DFT results

[r2SCAN] Ca3Mg7Ag2 [R-3m]: Drude plasma energy ħΩ_p = 4.71 eV, RMS Fermi velocity = 6.31 ×10⁵ m/s, ρ_0 × λ = 15.5 ×10⁻¹⁶ Ω m², lowest plasma frequency ω_p = 4.48 eV, ħω_p (max) = 5.14 eV, product of bulk resistivity and mean free path (ρ_0λ) along the optimal axis = 13.2 ×10⁻¹⁶ Ω m²